At the RPBE on rescaled rev-vdW-DF2 geometries level, atomic B on the Si/Ti-terminated C54-TiSi2(131) surface (a < b < c setting, B coverage 1.4 nm⁻², lowest-energy site) (remark: the same calculation in rev-vdW-DF2 missed its lab check on pure metals) shows a reaction energy ΔE of BH3(g) → B(ads) + 3/2 H2(g) (ΔE < 0 exothermic) of -0.56 eV.

According to BEEF-vdW on rescaled rev-vdW-DF2 geometries, H/ZrSi2(021) (Si-terminated surface) (a, b, c with c < a < b, 1.6 atoms of H per nm², most favourable site) (remark: the same calculation in rev-vdW-DF2 missed its lab check on pure metals) has an E_ads(H) vs. ½ H2(g) (exothermic if < 0) of -0.40 eV.

According to RPBE-D3(0) on r2SCAN+rVV10 geometries, one Kr atom on free-standing monolayer h-BN with a 13-atom hole (the three rings about one B) whose 9 rim atoms each carry one H (remark: r2SCAN+rVV10 missed its lab check on the few such cases measured) has an E_ads (physisorption, negative = bound) of -0.161 eV.

According to rev-vdW-DF2, P adsorbed on Ru(10-10) (1.4 phosphorus atoms per square nanometre, energetically most favourable site) (remark: this method missed its lab check on pure metals) has a reaction energy ΔE of PH3(g) → P(ads) + 3/2 H2(g) (ΔE < 0 exothermic) of -2.66 eV.

According to r2SCAN+rVV10, one CO molecule on free-standing monolayer h-BN with a 13-atom hole of the three rings about one B, singly H-terminated at all 9 rim atoms (remark: r2SCAN+rVV10 missed its lab check on the few such cases measured) has an E_ads (physisorption, negative = bound) of -0.150 eV.

According to HSE06-D3(BJ) on r2SCAN+rVV10 geometries, one NO molecule on freestanding 1H-MoS2 monolayer with a Mo-centred vacancy complex that removes all six bonded S (remark: r2SCAN+rVV10 missed its lab check on the few such cases measured; the molecule can also react with the sheet) has an E_ads (physisorption, negative = bound) of -0.159 eV.

According to rev-vdW-DF2 on r2SCAN+rVV10 geometries, one molecule of H2S on a freestanding graphene monolayer missing two fused six-membered rings (10 atoms), with one hydrogen atom on each of the 8 pore-edge atoms (remark: r2SCAN+rVV10 missed its lab check on the few such cases measured) has an E_ads (physisorption, negative = bound) of -0.254 eV.

According to RPBE on rescaled rev-vdW-DF2 geometries, atomic Cl on the Al/Ru-terminated RuAl(110) surface (1.3 Cl atoms/nm², most stable site) (remark: the same calculation in rev-vdW-DF2 missed its lab check on pure metals) has a ΔE_ads(Cl) referenced to HCl(g) − ½ H2(g), exothermic negative of -0.97 eV.

According to ωB97M-V//r2SCAN+rVV10, the reaction GaCl(g) → GaCl* (adsorption of a growth species) on clean GaAs(110) (1.35 nm² cell) (remark: not checked against measurements) has an energy change on adsorption ΔE of -0.77 eV.

At the HSE06-D3(BJ)//r2SCAN+rVV10 level, the reaction GaH(g) → GaH* (adsorption of a growth species) on H-precovered AlN(0001) (H-covered to 0.75 monolayer, 1.00 nm² periodic surface cell) (remark: not checked against measurements) shows an energy change on adsorption ΔE of -2.97 eV.

At the rev-vdW-DF2 level, B(ads) on the (Al,Co)-terminated (110) face of CoAl (1.5 boron atoms per square nanometre, energetically most favourable site) (remark: this method missed its lab check on pure metals) shows a reaction energy ΔE of BH3(g) → B(ads) + 3/2 H2(g) (ΔE < 0 exothermic) of -0.97 eV.

According to rev-vdW-DF2, S adsorbed on Ta(110) (1.6 sulfur atoms per square nanometre, energetically most favourable site) (remark: this method missed its lab check on pure metals) has a sulfur chemisorption energy (gas reference: H2S minus H2, exothermic negative) of -3.46 eV.

At the RPBE//r2SCAN+rVV10 level, the reaction P2(g) → P2* (adsorption of a growth species) on bare InSb(110) (1.80 nm² surface cell) (remark: not checked against measurements) shows an energy change on adsorption ΔE of -0.29 eV.

According to rev-vdW-DF2, atomic H on the Si-terminated hexagonal MoSi2(10-11) surface (1.4 hydrogen atoms per square nanometre, energetically most favourable site) (remark: this method missed its lab check on pure metals) has an E_ads(H) vs. ½ H2(g) (exothermic if < 0) of -0.44 eV.

At the r2SCAN+rVV10 on rescaled rev-vdW-DF2 geometries level, Si adsorbed on Nb(110) (1.6 silicon atoms per square nanometre, energetically most favourable site) (remark: the same calculation in rev-vdW-DF2 missed its lab check on pure metals) shows an E_ads of Si vs. bulk Si, negative if exothermic of -0.51 eV.

According to RPBE on rescaled rev-vdW-DF2 geometries, Cl adsorbed on Rh(111) (1.8 chlorine atoms per square nanometre, energetically most favourable site) (remark: the same calculation in rev-vdW-DF2 missed its lab check on pure metals) has a ΔE_ads(Cl) referenced to HCl(g) − ½ H2(g), exothermic negative of -0.80 eV.